DFT results

1. non-crystalline InGaZnO₄, O atom (bonded to 1 Ga and 2 Zn; 2.49 Å from the defect) at an O vacancy holding one H (charge +1; as H on metal; the missing O was bonded to 2 Ga and 2 Zn; nearest metals Zn at 1.7 Å, Ga at 1.7 Å, Ga at 2.3 Å, Zn at 2.6 Å and Zn at 3.6 Å): HSE06 on r²SCAN geometries (remark: such values missed their lab check; a learned potential made the glass) ¹⁷O QCC (C_Q) 4.39 MHz
2. diamond cubic Si [Fd-3m], interstitial Cd, charge +1, spin 1/2, about Td symmetry, nucleus: Si with 4 Si at 2.34 to 2.35 Å, 4.88 Å from the atom with the most spin, mean of 4 alike: r²SCAN on HSE06 geometries (remark: this charge is never the stable one; probably depends on the cell's size; the isotropic part lacks core polarization) ²⁹Si isotropic hyperfine coupling constant -66.6 MHz, b(²⁹Si) (A∥ = a + 2b) -4.28 MHz
3. CH₃OH adsorbed on RhSi(011) (MnP type, b < a < c setting) with Si termination: rev-vdW-DF2 zero-point energy change on adsorption (ΔZPE) 0.05 eV, net QTAIM charge on the adsorbate -0.07 e, work-function difference between the surface with and without the adsorbate, one adsorbate per 1.58 nm² -0.58 eV, highest unscaled harmonic adsorbate frequency ω_max 3324 cm⁻¹
4. gas-phase dissociative electron attachment e⁻ + MoCp(CO)(NO) → MoCp(CO)⁻ + NO: ωB97M-V//ωB97X-D3(BJ) (remark: not checked against measurements; far from the other functionals; a ground state's spin is unsure) thermochemical threshold at 0 K 2.22 eV
5. clean (110) surface of tungsten, tricarbonyl(trimethylenemethane)ruthenium adsorbed on a full inhibitor layer of butanal (bound by butanal → C4H7O* + ½ H2; 4.0 per nm²), less one molecule per cell,, 1.48 nm² cell: r²SCAN+rVV10 (remark: it binds more strongly between the inhibitors) shortest O–W distance between the molecule and the surface (O in the molecule, W in the surface) 2.30 Å, precursor Ru height above the top non-hydrogen atom of the undisturbed layer 0.5 Å, net charge of the adsorbed molecule by Bader charge analysis -0.09 e
6. Zn adlayer on the Co(0001) surface, 0.85 nm² cell: r²SCAN+rVV10//rev-vdW-DF2 (remark: not checked against measurements) average binding energy per adsorbate at 1.2 per nm², with negative meaning bound -1.75 eV
7. gas-phase dissociative electron attachment e⁻ + Mg(iPr-amd)2 → Mg(iPr-amd)⁻ + iPr-amd, iPr-amd: N,N'-diisopropylacetamidinato: B2GP-PLYP-D3(BJ)//ωB97X-D3(BJ) (remark: not checked against measurements) thermochemical threshold at 0 K 4.33 eV
8. Zr-Ni compound ZrNi₂ [#227], r2SCAN structure: r²SCAN with spin–orbit coupling + Boltzmann transport with a constant mean free path (remark: the same calculation in r2SCAN missed its lab check; the lattice has imaginary phonons at 295 K in one or more functionals; the mean Hall coefficient's sign depends on the scattering that is assumed) ordinary Hall coefficient for ω_cτ ≪ 1 at 295 K (R_H < 0 for electrons) -0.269 ×10⁻¹⁰ m³/C
9. gaseous IrI(CO)3⁻, doublet, anion of: tricarbonyliodoiridium: ωB97X-D3(BJ) zero point energy (ZPE) 0.674 eV, smallest harmonic wavenumber 27 cm⁻¹, highest harmonic frequency ω_max 2092 cm⁻¹
10. gaseous Ru(CO)3: ωB97M-V//ωB97X-D3(BJ) ΔE(singlet → triplet) 24.8 kJ/mol
11. fluorinated m-HfO₂(1̄11), F areal density 18.3 × 10¹⁴ cm⁻², etch step *HfF5 + *O + HF(g) + H2O(g) → *HfF5-F + *O-H + H2O(g) (HF splitting its H-F bond over HfF5 and O, with H2O as the proton's relay), 1.31 nm² cell: r²SCAN+rVV10 (remark: not checked against measurements; other bonds change too; the product isn't quite the equation's; the surface is metastable, as it has a lower form) reaction energy from the separated reactants to the separated products 0.06 eV, energy of the adsorbed products relative to the separated reactants, before desorption -0.83 eV, reaction energy of the product desorption step 0.90 eV
12. clean Si(001)-2×1 capped by two atomic layers of Ge, reaction Si2H6(g) → Si2H5* + H* (dissociative adsorption) at the two atoms of one dimer (bare Ge and bare Ge), 2.36 nm² cell: RPBE//r²SCAN+rVV10 (remark: r2SCAN+rVV10 missed its lab check on barriers) surface reaction barrier from the adsorbed reactant, E_act 0.62 eV, relative energy of the transition state (zero = separated reactants) 0.84 eV, ΔE‡_rev 1.50 eV, E_a,overall (largest energy increase from any state to a later one) 0.84 eV
13. COOH* → CO₂* + H* on Mo(110) precovered with 10.7 O/nm², 1.12 nm² cell: rev-vdW-DF2 (remark: this method missed its lab check on clean surfaces' barriers; the layer has a lower arrangement that the search missed; the barrier may be far too high, as the path may not begin at the reactant's lowest pose; the layer rearranges into a higher form than its reference, and a lower one may exist) activation energy from the adsorbed reactant 1.69 eV, change in apparent activation energy relative to the clean surface, both measured from the gas phase 1.08 eV
14. the gas-phase dissociative electron attachment e⁻ + P2H4 → PH2PH⁻ + H, parent molecule: diphosphane: PBE0-D3(BJ)//ωB97X-D3(BJ) (remark: not checked against measurements) thermochemical threshold at 0 K 1.71 eV
15. amorphous In-Ga-Zn oxide (In:Ga:Zn = 4:2:3), O atom (neighbours Ga at 1.82 Å (which has 4 O), Zn at 1.99 Å (5 O), In at 2.08 Å (6 O); 3.38 Å from the defect) at an O vacancy (charge 0; the missing O was bonded to 1 In and 2 Ga; nearest metals Ga at 1.5 Å, In at 1.7 Å, Ga at 2.9 Å, In at 3.0 Å and Zn at 3.2 Å): LAK with a full core hole on r²SCAN geometries (remark: such values missed their lab check; a learned potential made the glass) O K-edge NEXAFS onset shift referenced to the same atom without the defect -0.24 eV, O K-edge XAS centroid shift vs. the same atom in the defect-free structure 0.20 eV
16. scandium nitride ScN [#225], slip by 1/6[1̄1̄2] on the (111) plane: HSE06 on r²SCAN geometries (remark: not checked against measurements) γ_usf with in-plane atomic positions held fixed and relaxation along the plane normal 2222 mJ/m², generalized stacking fault energy (GSFE) at the end of the slip path, relaxed only normal to the fault plane 2222 mJ/m²